Ti₃Nb₂C₄ [C2/m] / Meep, on r²SCAN / wire grid polarizer contrast ratio at 193 nm: 24.2 dB / WGP transmittance at 193 nm: 31 %
PrAlGeH [P4/nmm] / Meep, on r²SCAN / wire grid polarizer contrast ratio at 193 nm: 10.3 dB / WGP transmittance at 193 nm: 28 %
UIrSi [Pnma] / Meep, on r²SCAN / wire grid polarizer contrast ratio at 193 nm: 23.1 dB / WGP transmittance at 193 nm: 30 %
YRh₃As₂ [Pmmn], gap: HSE06, wavelength: 193, period: 100, width: 30, height: 150 / Meep, on r²SCAN / wire grid polarizer contrast ratio at 193 nm: 23.9 dB / WGP transmittance at 193 nm: 28 %